Simulation summary

A-La2O3, Sr_La–Si_La, defect charge +1, electron spin 1/2, point symmetry ~C1 by hybrid DFT (HSE06) (remark: a lower, rearranged state exists) -> total net spin on lanthanum atoms 0.00 electrons, total net spin on oxygen atoms 1.00 electrons, total net spin on silicon atoms 0.00 electrons, total net spin on strontium atoms 0.00 electrons
monoclinic ZrO2 in P21/c, La on Zr's site next to Nb on Zr's site, charge +1, spin 1/2, about C1 symmetry by hybrid DFT (HSE06) (remark: a lower, rearranged state exists) -> total net spin on lanthanum atoms 0.02 electrons, total net spin on niobium atoms 0.00 electrons, total net spin on oxygen atoms 1.01 electrons, total net spin on zirconium atoms -0.03 electrons